DFT results

| Formula | Space group | Method | Remark | Highest Γ-point phonon frequency [cm⁻¹] |
|---|---|---|---|---|
| Zr2Sn2S7Se | Pm | rVV10 | without LO-TO splitting | 311 |